Simulation summary

BaSrSn (Pnma) / DFT (PBE) / volume 41.9 Å³/atom
Na3AcO3 (Pm-3m) / r2SCAN meta-GGA / volume 17.8 Å³/atom